First-principles data

crystal & symmetry & case & method & remark & net magnetization [μB per atom] & measured \\
\hline
Co2VTa & P4/mmm, No. 123 & on the lattice of TaVRu2 & DFT (PBEsol) & - & 0.24 & - \\
Pd2PtFe & Fm-3m, No. 225 & - & rSCAN & - & 1.03 & - \\
CoMo & Pm-3m, No. 221 & - & DFT-LDA & not the ground state & 0.63 & - \\
Ni3La2Ge5 & Ibam, No. 72 & - & DFT (PBE) & - & 0.00 & - \\
Co3Ti3GeSi2 & P-62m, No. 189 & +2% uniaxial strain along [1-100] & DFT (PBE) & - & 0.05 & - \\
Sn2Cu2Gd & P4/nmm, No. 129 & - & PBE+U & - & 0.00 & - \\
YGd & R-3m, No. 166 & on the lattice of LaY & r2SCAN meta-GGA & - & 4.46 & - \\
Sn3Eu3Sr11P12 & R3, No. 146 & - & PBE+U & - & 0.72 & - \\
CrNa2SiO5 & Pmmn, No. 59 & - & r2SCAN meta-GGA & - & 0.22 & - \\
rock-salt NdTe & - & - & r2SCAN meta-GGA & - & 1.84 & - \\
RuFe & P4/nmm, No. 129 & +3% biaxial strain in the (001) plane & DFT (PBEsol) & - & 1.13 & - \\
Cu11Gd3B4 & P6/mmm, No. 191 & - & PBE+U & - & 1.29 & - \\
TiCo2Al & P4/mmm & -1.5% uniaxial strain along [001] & r2SCAN meta-GGA & - & 0.25 & unstrained TiCo2Al (L2_1, Fm-3m): saturation moment per atom 0.175 μB \\
Cu4AgCo & Cm, No. 8 & - & DFT-LDA & - & 0.23 & - \\
NiPt2Fe & Pmmm, No. 47 & +1.2% uniaxial strain along [001] & DFT (PBEsol) & - & 1.03 & - \\
ThCo2Ge2 & P4/nmm & - & DFT (PBEsol) & - & 0.04 & - \\
fcc CrH2 & - & - & DFT (PBE) & not the ground state & 0.30 & - \\
Li2Ni3AlO6 & C2 & - & r2SCAN meta-GGA & - & 0.42 & - \\
VSnTe4 & P-3m1 & - & PBE+D3(BJ) & - & 0.25 & - \\
NbFeBa2O6 & Amm2, No. 38 & spins ferromagnetic & DFT (PBEsol) & - & 0.42 & - \\
MnTe2 & Pa-3, No. 205 & - & rev-vdW-DF2 & - & 1.03 & - \\
rhombohedral Cr2Se3 & - & - & r2SCAN meta-GGA & - & 1.20 & - \\
CoCd & P-6m2 & - & DFT (PBEsol) & - & 0.72 & - \\
VRb3O3F2 & Fmm2, No. 42 & - & r2SCAN meta-GGA & - & 0.00 & - \\